r2SCAN gives chlorine diffusing interstitially in zinc telluride (charge state -1) a migration energy (E_m) for three-dimensional transport of 1.08 eV.